## α-Al2O3 (R-3c), interstitial N, charge +2, spin 1/2, about C1 symmetry, nucleus: Al with 6 O at 1.81 to 2.03 Å, 2.55 Å from the atom with the most spin
r²SCAN on HSE06 geometries results
remark: a lower, rearranged state exists
aluminum-27 nuclear quadrupole coupling eQV_zz/h: 3.95 MHz
net spin within the atom's Voronoi cell: 0.007 electrons

## wurtzite AlN (P6$_{3}$mc), Mg$_{\mathrm{Al}}$ defect, charge 0, spin 1/2, about C3v symmetry, nucleus: Al with 4 N at 1.84 to 1.91 Å, 3.78 Å from the atom with the most spin, mean of 6 alike
r²SCAN on HSE06 geometries results
remark: the sign means little, as η is near 1
aluminum-27 nuclear quadrupole coupling eQV_zz/h: -3.57 MHz